Calculated properties

[r²SCAN] Zr3AsS4 [R-3m]: net magnetization = 0.00 μB per atom
[GGA-PBEsol] Na₃C₂As [#166]: net magnetization = 0.00 μB per atom